First-principles data

| Crystal | Case | Functional | Remark | Result |
|---|---|---|---|---|
| gas-phase reaction SeH(OtBu) → SeH + OtBu | - | ωB97M-V//PBE0-D3(BJ) | not checked against measurements | bond dissociation enthalpy at 298 K 212.5 kJ/mol; Gibbs energy of reaction at 298 K and 1 bar 168 kJ/mol; Gibbs energy of reaction at 500 K and 1 bar 137 kJ/mol; Gibbs energy of reaction at 700 K and 1 bar 106 kJ/mol |
| gas-phase reaction SeH(iPr) → SeH + iPr | - | r2SCAN-D4//PBE0-D3(BJ) | - | bond dissociation enthalpy at 298 K 234.0 kJ/mol |
| gas-phase reaction AuMe3(py) → AuMe3 + pyridine | py: pyridine | PBE0-D3(BJ) | this method missed its lab check | bond dissociation enthalpy at 298 K 121.7 kJ/mol; reaction entropy at 298 K and 1 bar 183 J/(mol K) |
| the gas-phase reaction Ir(CO)3(NO) → Ir(CO)2(NO) + CO | - | PBE0-D3(BJ) | not checked against measurements | bond dissociation enthalpy at 298 K 135.8 kJ/mol; reaction entropy at 298 K and 1 bar 163 J/(mol K) |